{"formula": "TiPtSe4", "sg": "P2/m", "xc": "LDA", "remark": "doubtful: it includes the strain energy of another functional's geometry", "formation energy [eV per atom]": -0.68}
{"formula": "Ga3AlSbPAs2", "sg": "Pm", "xc": "PBEsol", "remark": "doubtful", "mean electron effective mass [electron masses]": 0.15}
{"formula": "CLLC", "sg": "P4/mmm", "case": "under biaxial strain of -1% in the (001) plane", "xc": "r²SCAN0", "calculated band gap [eV]": 5.93}
{"formula": "ordered IrGe0.25Si0.75", "sg": "Pm", "xc": "PBE", "volume [Å³ per atom]": 14.8}